Calculated properties

r2SCAN meta-GGA gives a defect pair of a carbon vacancy and a carbon vacancy in 4H-silicon carbide (on a hexagonal C lattice site and a quasi-cubic C lattice site, respectively, total spin moment 1 μB in the +3 charge state and 0 μB in the +2 charge state) (remark: the pair isn't bound at some charges; this method missed its lab check) a (2+/3+) charge transition level above the VBM of 0.13 eV and a (2+/3+) charge transition level below the CBM of 2.47 eV. RPBE//r2SCAN+rVV10 predicts that the reaction SiH3* + H* → SiH2* + H2(g) (elimination from an adsorbed fragment; the group's H leaves with the other site's H) at the two atoms of one dimer (Ge-SiH3 and Ge-H) on H/Si(001)-(2×1), H-covered everywhere but the reaction site (2.36 nm² supercell) (remark: not checked against measurements) has a ΔE_rxn (separated products, best site found) of 1.01 eV. r2SCAN-D4/SMD//B3LYP-D4 predicts that the aqueous cleavage of the Si-Si bond of SiH2(OH)-SiH2CH3 (a cluster model of carbon-doped silicon) by F⁻ (3 additional explicit H₂O, etchant at 1 mol L⁻¹, associative reaction path) (remark: this method missed its lab check; no saddle was found, so a constrained structure stands in for it) has a free energy of the Si–F bond-forming transition state TS1 relative to the isolated reactants at 25 °C of 44.7 kJ/mol. r2SCAN meta-GGA gives Sc-substituted wurtzite AlN (8.33% cation-site substitution) (cell and ions relaxed to zero stress, single Al44Sc4N48 SQS cell) an a lattice parameter of 3.145 Å and a c-axis lattice constant of 4.995 Å. r2SCAN on r2SCAN+rVV10 geometries predicts that a substrate-free cubic CeO2 film (Fm-3m fluorite phase, (100) orientation, 6 cation layers) (4 H2O adsorbed on each surface per 29 Å² cell) (remark: not checked against measurements) has an energy relative to the bulk cubic (fluorite, Fm-3m) phase and free H2O at 0 K of -227.5 meV per cation. HSE06-D3(BJ)//r2SCAN+rVV10 gives trimethylgallium adsorbed on amorphous HfO2 film surface with an areal OH density of 6.7/nm² (surface cell area 1.19 nm²) (remark: not checked against measurements; one patch of a glass that a learned potential made) an adsorption energy for molecular (undissociated) adsorption, negative if favorable of -1.23 eV. optB88-vdW//rev-vdW-DF2 gives the reaction CH3NC(CH3)NCH2* → CH3NC(CH3)NCH* + H* on Al/Ni-terminated NiAl(110) (remark: not checked against measurements) a reaction energy E_rxn, non-interacting separate adsorbates of 0.35 eV. transition-state theory on rev-vdW-DF2//r2SCAN+rVV10 gives the reaction Ru(chd)(CO)3 → RuC9H8O3(NH2)* (in which the surface's Si-N bond parts, with what it took from the surface in brackets; Ru(chd)(CO)3 = tricarbonyl(1,3-cyclohexadiene)ruthenium) at a full inhibitor layer of acetic acid (bound by AcOH + NH2* → C2H3O2* + NH3; 4.3 per nm²), less one molecule per cell, on a-Si3N4 with 4.3 NH2/nm² and 4.3 NH/nm² (1.16 nm² supercell, gas pressure 10 Pa) (remark: not checked against measurements; its edge-sharing tetrahedra may be unusually reactive; one patch of a glass that a learned potential made; the product can fall back, so it assumes a further step that takes 1 s; the slab has a lower form; with estimated vibrations) a log10 of the net rate per site in s⁻¹ at 150 °C, for this reaction in the absence of competing ones of -12.8, a log10 of the net rate per site in s⁻¹ at 250 °C, for this reaction in the absence of competing ones of -11.0 and a log10 of the net rate per site in s⁻¹ at 350 °C, for this reaction in the absence of competing ones of -11.1. non-spin-polarized r2SCAN+rVV10//rev-vdW-DF2 gives the reaction SiH(CH3)2* → SiHCH3* + CH3* on Ru(0001) (remark: the same calculation in rev-vdW-DF2 missed its lab check; these minima needn't be the lowest) an activation barrier of the forward step, referenced to the local minimum just before the saddle point of 0.347 eV and an Ea,rev from the local minimum directly following the TS of 0.443 eV. DFT (PBEsol) gives a 5-atom Ir cluster on clean beta-phase Mo2N(001) (unreacted with the surface) (remark: the same calculation in r2SCAN+rVV10 missed its lab check; rests on an intact structure that is metastable against reacting with the surface) an energy of the heaped or upright form less the flat-lying form of 0.35 eV. r2SCAN+rVV10 predicts that the ligand transfer F* + AlCl(CH3)2 → CH3* + AlFCl(CH3), which hands CH3 to a top In atom (originally bonded to 3 O and 3 F) on In2O3(111) (bixbyite, Ia-3, fluorinated surface, 3.4 F/nm²) (1.78 nm² supercell) (remark: not checked against measurements) has a reactant adsorption energy before reaction (negative means binding) of -2.35 eV, a net reaction energy including product desorption, relative to the separated reactants of 0.07 eV, a final-state energy before desorption, relative to the separated reactants of -2.99 eV and an E_des(product) of 3.07 eV. RPBE//rev-vdW-DF2 predicts that CH2C(O)CHC(CH2)O(ads) → CH2C(O)CHCO(ads) + CH2(ads) on Ni(111) (remark: not checked against measurements) has a reaction energy E_rxn, non-interacting separate adsorbates of 0.43 eV.